Calculated properties

Calculations on Ag2CuSn (Pmm2) with PET-OMat-S (machine-learned potential) yield a lowest zone-center optical phonon frequency (negative if imaginary) of 47.92 cm-1.
With DFT-LDA, we obtain for SnSi5 (P3m1) a lowest zone-center optical phonon frequency (negative if imaginary) of 65.83 cm-1.
Calculations on CdZnSeTe (Pmm2) ((100) in-plane biaxial strain of -1.6%) with Stillinger-Weber (force field) yield a lowest zone-center optical phonon frequency (negative if imaginary) of 96.11 cm-1.
With PET-OMat-S (machine-learned potential), we obtain for V2Al (P4_2/mnm) a lowest zone-center optical phonon frequency (negative if imaginary) of 73.88 cm-1.
With PET-OMAD-S (machine-learned potential), we obtain for a two-dimensional structure of GeSnS2Se2 (in-plane strain: +2.4%, biaxial) a lowest zone-center optical phonon frequency (negative if imaginary) of 72.47 cm-1.
With DFT (r2SCAN), we obtain for monoclinic NiTi a lowest zone-center optical phonon frequency (negative if imaginary) of 155.0 cm-1.
With PBE+D3(BJ), we obtain for ReSSe (P-3m1) a lowest zone-center optical phonon frequency (negative if imaginary) of 24.66 cm-1.
Calculations on GeSiO4 (F-43m) with DFT (PBE) yield a lowest zone-center optical phonon frequency (negative if imaginary) of -130.6 cm-1.
Calculations on LuSc2N3 (Immm) (+2.4% strain applied along the [001] axis) with DFT (PBE) yield a lowest zone-center optical phonon frequency (negative if imaginary) of 150.4 cm-1.
With DFT (r2SCAN), we obtain for RbNaSe (F-43m) (remark: doubtful) a lowest zone-center optical phonon frequency (negative if imaginary) of 115.9 cm-1.
With PET-MAD-S 1.6+D3(BJ) (machine-learned potential), we obtain for Sb2STe2 (R3m) (+1% biaxial strain in the (0001) plane, other dimensions held) a lowest zone-center optical phonon frequency (negative if imaginary) of 48.64 cm-1.
With PET-MAD-S 1.6 (machine-learned potential), we obtain for SnGeSi4N8 (R3m) a lowest zone-center optical phonon frequency (negative if imaginary) of 185.8 cm-1.
Calculations on Be3InPBi2 (P-6m2) with MACE-MPA-0 (machine-learned potential) (remark: doubtful: it relaxed to a cell whose proportions differ from the given one's by over 8%) yield a lowest zone-center optical phonon frequency (negative if imaginary) of -271.0 cm-1.
With CHGNet 0.3.0 (machine-learned potential), we obtain for L10 NiFe (P4/mmm) (-0.75% strain applied along the [001] axis) a lowest zone-center optical phonon frequency (negative if imaginary) of 121.3 cm-1.
With DFT (r2SCAN), we obtain for In2AsSb (P-4m2) a lowest zone-center optical phonon frequency (negative if imaginary) of 36.56 cm-1.
Calculations on alpha-LiAlO2 (R-3m) (+2.4% uniaxial strain along [1-100]) with CHGNet 0.3.0+D3(BJ) (machine-learned potential) yield a lowest zone-center optical phonon frequency (negative if imaginary) of 230.6 cm-1.
Calculations on AlNbO4 (P-1) with DFT (PBEsol) yield a lowest zone-center optical phonon frequency (negative if imaginary) of 81.27 cm-1, an average high-frequency dielectric constant of 4.535 and a directionally averaged long-wavelength refractive index of 2.130.
Calculations on ZrMn6Al3As3 (P-6m2) with PET-OMat-S (machine-learned potential) yield a lowest zone-center optical phonon frequency (negative if imaginary) of 105.2 cm-1.
With r2SCAN+D3(BJ), we obtain for MgSnN2 (P3m1) a lowest zone-center optical phonon frequency (negative if imaginary) of 134.4 cm-1.
Calculations on Ce4MnFe3Si4 (P-4m2) with PET-OMat-S (machine-learned potential) yield a lowest zone-center optical phonon frequency (negative if imaginary) of 21.64 cm-1.
With DFT (r2SCAN), we obtain for GaAl2AsSb2 (Imm2) (under 6 GPa) a lowest zone-center optical phonon frequency (negative if imaginary) of 60.37 cm-1.
With DFT (PBE), we obtain for GaAl2Sb3 (P3m1) (under 4 GPa) a lowest zone-center optical phonon frequency (negative if imaginary) of 43.25 cm-1.
With DFT (PBE), we obtain for TaNbSe8 (P422) a lowest zone-center optical phonon frequency (negative if imaginary) of 88.14 cm-1.
Calculations on RuNiSi2 (P21) (-3% uniaxial strain along [001], other dimensions held) with DFT (PBEsol) yield a lowest zone-center optical phonon frequency (negative if imaginary) of 149.7 cm-1.